Simulation summary

r2SCAN predicts that cubic Zr3Ga in Pm-3m, No. 221 has an Im ε_inter at ħω = 3 eV of 16 and an Im ε_inter at ħω = 5 eV of 6.4.

r2SCAN predicts that tetragonal Pt2AuIn in P4/mmm, No. 123 has an Im ε_inter at ħω = 0.5 eV of 11, an Im ε_inter at ħω = 0.75 eV of 28, an Im ε_inter at ħω = 1 eV of 60, an Im ε_inter at ħω = 1.25 eV of 62, an Im ε_inter at ħω = 1.5 eV of 47 and an Im ε_inter at ħω = 2 eV of 24.

r2SCAN predicts that tetragonal Hf4ZrZn in P4/mmm, No. 123 has an Im ε_inter at ħω = 0.5 eV of 60, an Im ε_inter at ħω = 0.75 eV of 47, an Im ε_inter at ħω = 1 eV of 34, an Im ε_inter at ħω = 1.25 eV of 28, an Im ε_inter at ħω = 1.5 eV of 24 and an Im ε_inter at ħω = 2 eV of 18.

r2SCAN gives NbS in Cm an Im ε_inter at ħω = 3 eV of 17 and an Im ε_inter at ħω = 5 eV of 8.8.